shorted capacitor of polar (Pca21) Hf0.5Zr0.5O2 (001) on Ti-ended TiN(111) and under Al(111), 8 cation planes thick, ordered alloy, rock-salt TiN and fcc Al strained to fit the film, abrupt single-domain model, polarization counted from cubic fluorite, polarized toward the top interface, at the interface that the polarization points toward by r2SCAN+rVV10 (remark: not checked against measurements; the top electrode is strained by up to 6.9%; an electrode reconstructed) → number of contacts per unit area between film Zr and electrode Al atoms 15.1 per nm², d_min(Zr_film–Al_electrode) 2.94 angstrom, average Zr–Al contact length (Zr in the film, Al in the electrode) 3.06 angstrom